Calculated properties

r²SCAN gives SnIr3Ti3Li3Si2 (space group Imm2, orthorhombic) (+1.5% (100) biaxial strain) (remark: without LO-TO splitting) a highest phonon wavenumber at q = 0 (without LO–TO splitting) of 479 cm-1.
r2SCAN+D3(BJ) gives CsLiSnBr5Cl (space group P1) a volume per atom of 35.9 Å³/atom.
AM05 predicts that NiCoScB2 (space group I-4m2, tetragonal) (lattice fixed to that of YCoNiB2) has a density of states N(E) averaged over approximately EF ± 0.2 eV of 0.467 states/eV per atom.
r²SCAN gives Bi2CsF7 (space group Cmmm, orthorhombic) a volume per atom of 19.6 Å³/atom.
PBEsol gives delafossite CoPdO2 (+2.4% [11-20]/[1-100] shear strain) a λ of 0.053 and an average distance an electron travels between collisions at 300 K of 47.73 nm.
TPSS predicts that NiIrY2B2N2 (space group P-4m2, tetragonal) has a ΔHf of -1.21 eV atom⁻¹.
rVV10 gives Li2H6PtO6 (space group P-3) (-2.25% biaxial strain in the (0001) plane) an E_strained − E_unstrained of 2.947 meV per atom and a mean in-plane stress (negative in compression) of -2.894 GPa.
HSE06+D3 gives Y2H2Te3Se (space group Pm, monoclinic) a volume per atom of 29.0 Å³/atom.